Computed values

Calculations on an O atom (bonded to 3 In at 2.07 to 2.15 Å) in amorphous multicomponent oxide with In, Ga and Zn cations in a mole ratio of 3:1:1 (pristine, quenched model 3) with LAK on r2SCAN geometries (remark: such values missed their lab check; a learned potential made the glass) yield a nuclear quadrupole coupling constant C_Q of ¹⁷O of 4.65 MHz. Calculations on Zr5Al3 in I4/mcm with rev-vdW-DF2 yield a minimum Al-Al distance of 2.685 Å, a shortest Al-Zr interatomic distance of 2.879 Å and a minimum Zr-Zr distance of 2.685 Å. With optB88-vdW//rev-vdW-DF2, we obtain for the surface reaction CHCCHCHCC(ads) + O(ads) → CCCHCHCC(ads) + OH(ads) on Mo(111) (remark: the same calculation in rev-vdW-DF2 missed its lab check) an activation energy relative to the separately adsorbed reactants of 1.31 eV. With DFT (r2SCAN), we obtain for an O atom (bonded to 1 In and 2 Ga; 2.84 Å from the defect) at an O vacancy (charge 0; the missing O was bonded to 1 In, 1 Ga and 1 Zn; nearest metals Ga at 1.5 Å, In at 1.7 Å, Zn at 2.0 Å, Ga at 3.1 Å and Zn at 3.5 Å) in amorphous In-Ga-Zn oxide (In:Ga:Zn = 2:1:1) (remark: not checked against measurements; a learned potential made the glass; with the core hole its sign may differ) a ΔEB(O 1s, initial state) with respect to the pristine-film O average of 0.33 eV and an O 1s BE shift (initial state only, same atom, defective minus pristine) of -0.10 eV.